Calculated properties

the gas-phase abstraction Sn(CH3)4 + NH2 → Sn(CH2)(CH3)3 + NH3
functional: CCSD(T)//ωB97X-D3(BJ)
enthalpy change of the reaction at 298 K: -19.1 kJ mol⁻¹

gas-phase protolysis SiH(N(CH3)2)3 + HBr → SiHBr(N(CH3)2)2 + HN(CH3)2
functional: PW6B95-D3(BJ)//ωB97X-D3(BJ)
enthalpy change of the reaction at 298 K: -41.2 kJ mol⁻¹

GeH₂F₂ + HF → GeHF₃ + H₂ (gas-phase protonolysis)
functional: PBE0-D3(BJ)//ωB97X-D3(BJ)
enthalpy change of the reaction at 298 K: -51.8 kJ mol⁻¹

gas-phase ligand-exchange reaction Hf(C₂H₅)Cl₃ + Zn(C₂H₅)₂ → Hf(C₂H₅)₂Cl₂ + Zn(C₂H₅)Cl
functional: ωB97M-V//ωB97X-D3(BJ)
remark: not checked against measurements
enthalpy change of the reaction at 298 K: 34.7 kJ mol⁻¹
reaction Gibbs energy ΔrG at 100 °C and 1 bar: 35.5 kJ mol⁻¹
reaction Gibbs energy ΔrG at 200 °C and 1 bar: 35.7 kJ mol⁻¹
reaction Gibbs energy ΔrG at 300 °C and 1 bar: 35.9 kJ mol⁻¹
reaction Gibbs energy ΔrG at 400 °C and 1 bar: 36.1 kJ mol⁻¹

the gas-phase ligand exchange CoCl2 + Zn(C2H5)2 → Co(C2H5)Cl + Zn(C2H5)Cl
functional: r²SCAN-D4//ωB97X-D3(BJ)
remark: not checked against measurements
enthalpy change of the reaction at 298 K: 1.5 kJ mol⁻¹

gas-phase insertion reaction of GeH₂ with WBr₅ giving W(GeH₂Br)Br₄
functional: ωB97M-V//ωB97X-D3(BJ)
remark: this method missed its lab check on transition metals' reaction enthalpies; strong spin-orbit coupling is left out; the bond is only partly broken in the product
enthalpy change of the reaction at 298 K: -201.2 kJ mol⁻¹
reaction Gibbs energy ΔrG at 100 °C and 1 bar: -137.6 kJ mol⁻¹
reaction Gibbs energy ΔrG at 200 °C and 1 bar: -120.2 kJ mol⁻¹
reaction Gibbs energy ΔrG at 300 °C and 1 bar: -102.9 kJ mol⁻¹
reaction Gibbs energy ΔrG at 400 °C and 1 bar: -85.7 kJ mol⁻¹

gas-phase ligand-exchange reaction RhHCl₂ + BH₃ → RhH₂Cl + BH₂Cl
functional: CCSD(T)//ωB97X-D3(BJ)
remark: not checked against measurements; a large T1 diagnostic
enthalpy change of the reaction at 298 K: -76.3 kJ mol⁻¹

gas-phase reaction of ZnCl₂ with CH₃CH(CH₃)OH giving Zn(CH₃CH(CH₃)O)Cl and HCl
functional: CCSD(T)//ωB97X-D3(BJ)
enthalpy change of the reaction at 298 K: 79.3 kJ mol⁻¹

addition reaction MoO₂Cl₂ + GeH₄ → Mo(GeH₃O)(OH)Cl₂ in the gas phase
functional: r²SCAN-D4//ωB97X-D3(BJ)
remark: not checked against measurements
enthalpy change of the reaction at 298 K: 24.9 kJ mol⁻¹

gas-phase ligand-exchange reaction SnH₂(CH₃)₂ + BH₃ → SnH₃(CH₃) + BH₂CH₃
functional: PBE0-D3(BJ)//ωB97X-D3(BJ)
remark: not checked against measurements
enthalpy change of the reaction at 298 K: -36.9 kJ mol⁻¹

gas-phase insertion reaction of SiHCl with RhCl(CO)₂ giving Rh(SiHCl₂)(CO)₂
functional: r²SCAN-D4//ωB97X-D3(BJ)
remark: the same calculation in ωB97M-V missed its lab check on transition metals' reaction enthalpies; an atom bridges the metal and another atom in the product
enthalpy change of the reaction at 298 K: -283.2 kJ mol⁻¹

bimolecular gas-phase O-transfer step from CoCl₂ + N₂O to CoOCl₂ + N₂
functional: PW6B95-D3(BJ)//ωB97X-D3(BJ)
remark: the same calculation in ωB97M-V missed its lab check on transition metals' reaction enthalpies
enthalpy change of the reaction at 298 K: 44.4 kJ mol⁻¹

bimolecular gas-phase O-transfer step from Pt(CH₃)₂(CO) + N₂O to PtO(CH₃)₂(CO) + N₂
functional: PBE0-D3(BJ)//ωB97X-D3(BJ)
remark: the same calculation in ωB97M-V missed its lab check on transition metals' reaction enthalpies
enthalpy change of the reaction at 298 K: -28.3 kJ mol⁻¹

ZrF₄ + HBr → ZrBrF₃ + HF (gas-phase protonolysis)
functional: r²SCAN-D4//ωB97X-D3(BJ)
remark: the same calculation in ωB97M-V missed its lab check on transition metals' reaction enthalpies
enthalpy change of the reaction at 298 K: 26.8 kJ mol⁻¹

protolytic cleavage of a ligand from In(CH₃)₃ by (CH₃)₂NNH₂ yielding In(CH₃N(CH₃)NH)(CH₃)₂ and CH₄ in the gas phase
functional: r²SCAN-D4//ωB97X-D3(BJ)
enthalpy change of the reaction at 298 K: -55.9 kJ mol⁻¹

gas-phase insertion WH2Cp2 + SiF2 → WH(SiHF2)Cp2
functional: PW6B95-D3(BJ)//ωB97X-D3(BJ)
remark: the same calculation in ωB97M-V missed its lab check on transition metals' reaction enthalpies
enthalpy change of the reaction at 298 K: -196.3 kJ mol⁻¹

protolytic cleavage of a ligand from TaI₅ by (CH₃)₃CNH₂ yielding Ta((CH₃)₃CNH)I4 and HI in the gas phase
functional: ωB97M-V//ωB97X-D3(BJ)
remark: this method missed its lab check on transition metals' reaction enthalpies
enthalpy change of the reaction at 298 K: -10.1 kJ mol⁻¹
reaction Gibbs energy ΔrG at 100 °C and 1 bar: -1.8 kJ mol⁻¹
reaction Gibbs energy ΔrG at 200 °C and 1 bar: 0.7 kJ mol⁻¹
reaction Gibbs energy ΔrG at 300 °C and 1 bar: 3.1 kJ mol⁻¹
reaction Gibbs energy ΔrG at 400 °C and 1 bar: 5.4 kJ mol⁻¹

gas-phase protolysis WHCp2F + HF → WCp2F2 + H2
functional: ωB97M-V//ωB97X-D3(BJ)
remark: this method missed its lab check on transition metals' reaction enthalpies
enthalpy change of the reaction at 298 K: -31.3 kJ mol⁻¹
reaction Gibbs energy ΔrG at 100 °C and 1 bar: -19.6 kJ mol⁻¹
reaction Gibbs energy ΔrG at 200 °C and 1 bar: -16.7 kJ mol⁻¹
reaction Gibbs energy ΔrG at 300 °C and 1 bar: -14.0 kJ mol⁻¹
reaction Gibbs energy ΔrG at 400 °C and 1 bar: -11.5 kJ mol⁻¹

gas-phase abstraction Ni(Me-amd)2 + H → Ni(CH3NC(CH2)NCH3)(Me-amd) + H2, Me-amd: N,N'-dimethylacetamidinate
functional: ωB97M-V//ωB97X-D3(BJ)
remark: this method missed its lab check on transition metals' reaction enthalpies
enthalpy change of the reaction at 298 K: -23.5 kJ mol⁻¹
reaction Gibbs energy ΔrG at 100 °C and 1 bar: -34.4 kJ mol⁻¹
reaction Gibbs energy ΔrG at 200 °C and 1 bar: -37.7 kJ mol⁻¹
reaction Gibbs energy ΔrG at 300 °C and 1 bar: -41.1 kJ mol⁻¹
reaction Gibbs energy ΔrG at 400 °C and 1 bar: -44.6 kJ mol⁻¹

gas-phase ligand-exchange reaction Rh(CH₂CHCH₂)₃ + TiCl₄ → Rh(CH₂CHCH₂)₂Cl + Ti(CH₂CHCH₂)Cl₃
functional: PBE0-D3(BJ)//ωB97X-D3(BJ)
remark: not checked against measurements
enthalpy change of the reaction at 298 K: 80.9 kJ mol⁻¹

Ta(NH₂)₃F₂ + NH₃ → Ta(NH₂)₄F + HF (gas-phase protonolysis)
functional: PW6B95-D3(BJ)//ωB97X-D3(BJ)
remark: the same calculation in ωB97M-V missed its lab check on transition metals' reaction enthalpies
enthalpy change of the reaction at 298 K: 106.0 kJ mol⁻¹

the gas-phase protolysis HfF3I + HI → HfF2I2 + HF
functional: PW6B95-D3(BJ)//ωB97X-D3(BJ)
remark: the same calculation in ωB97M-V missed its lab check on transition metals' reaction enthalpies
enthalpy change of the reaction at 298 K: 36.0 kJ mol⁻¹

gas-phase ligand-exchange reaction TaH₂Cl₃ + SiH₄ → TaH₃Cl₂ + SiH₃Cl
functional: ωB97M-V//ωB97X-D3(BJ)
remark: not checked against measurements
enthalpy change of the reaction at 298 K: 57.7 kJ mol⁻¹
reaction Gibbs energy ΔrG at 100 °C and 1 bar: 49.3 kJ mol⁻¹
reaction Gibbs energy ΔrG at 200 °C and 1 bar: 46.8 kJ mol⁻¹
reaction Gibbs energy ΔrG at 300 °C and 1 bar: 44.1 kJ mol⁻¹
reaction Gibbs energy ΔrG at 400 °C and 1 bar: 41.5 kJ mol⁻¹

gas-phase protolysis Al(N(CH₃)₂)3 + PH₃ → Al(N(CH₃)₂)2(PH₂) + HN(CH₃)₂
functional: PBE0-D3(BJ)//ωB97X-D3(BJ)
enthalpy change of the reaction at 298 K: 26.4 kJ mol⁻¹

the gas-phase silylation WO2Cl2 + SiH2Cl2 → WO2(SiHCl2)Cl + HCl
functional: CCSD(T)//ωB97X-D3(BJ)
remark: not checked against measurements
enthalpy change of the reaction at 298 K: 118.4 kJ mol⁻¹

abstraction WCl₆(g) + GeH₃(g) → WCl₅(g) + GeH₃Cl(g)
functional: r²SCAN-D4//ωB97X-D3(BJ)
remark: the same calculation in ωB97M-V missed its lab check on transition metals' reaction enthalpies; strong spin-orbit coupling is left out
enthalpy change of the reaction at 298 K: -154.3 kJ mol⁻¹

gas-phase insertion reaction of SiHCl with SiCl(CH₃)₃ giving CH₃Si(CH₃)₂SiHCl₂
functional: CCSD(T)//ωB97X-D3(BJ)
enthalpy change of the reaction at 298 K: -169.1 kJ mol⁻¹

the gas-phase ligand exchange RuCl4 + AlH(CH3)2 → RuHCl3 + Al(CH3)2Cl
functional: CCSD(T)//ωB97X-D3(BJ)
remark: not checked against measurements; a ground state's spin is unsure
enthalpy change of the reaction at 298 K: -164.8 kJ mol⁻¹

CuI + H₂O₂ → Cu(OOH) + HI (gas-phase protonolysis)
functional: PBE0-D3(BJ)//ωB97X-D3(BJ)
remark: the same calculation in ωB97M-V missed its lab check on transition metals' reaction enthalpies
enthalpy change of the reaction at 298 K: 162.6 kJ mol⁻¹

gas-phase ligand-exchange reaction ZrHCl₃ + BH₃ → ZrH₂Cl₂ + BH₂Cl
functional: PW6B95-D3(BJ)//ωB97X-D3(BJ)
remark: not checked against measurements
enthalpy change of the reaction at 298 K: 111.7 kJ mol⁻¹

the gas-phase ligand exchange Ti(CH3)2Cp2 + SiH2Cl2 → Ti(CH3)Cp2Cl + SiH2ClCH3
functional: PW6B95-D3(BJ)//ωB97X-D3(BJ)
remark: not checked against measurements
enthalpy change of the reaction at 298 K: -102.5 kJ mol⁻¹

the gas-phase protolysis MoCl3I2 + HI → MoCl2I3 + HCl
functional: ωB97M-V//ωB97X-D3(BJ)
remark: this method missed its lab check on transition metals' reaction enthalpies
enthalpy change of the reaction at 298 K: -0.4 kJ mol⁻¹
reaction Gibbs energy ΔrG at 100 °C and 1 bar: -1.1 kJ mol⁻¹
reaction Gibbs energy ΔrG at 200 °C and 1 bar: -1.0 kJ mol⁻¹
reaction Gibbs energy ΔrG at 300 °C and 1 bar: -0.8 kJ mol⁻¹
reaction Gibbs energy ΔrG at 400 °C and 1 bar: -0.6 kJ mol⁻¹